| Crystal | Symmetry | Theory | Atomic volume [Å³ per atom] |
|---|---|---|---|
| Mg₆ZnMnO₈ | P4/mmm | r2SCAN+U | 10 |